{"compound": "an isolated pair of neutral Zn and Sb atoms", "system": "lowest electronic state found, spin-unrestricted", "method": "scalar-relativistic MP2", "remark": "unlike r2SCAN's", "net number of unpaired electrons at 2.2 Å": 3}